SnGeSi₈C₁₀ [C222, orthorhombic] was studied in DFT-PBE, where its heat of formation equals -0.1 eV/atom. Within vdW-DF, the (110) surface of chalcopyrite AgGaS2 [I-42d] (8.2 Å film) (remark: doubtful: it includes the strain energy of another functional's geometry) is found to have a specific surface energy of 0.4 J/m^2.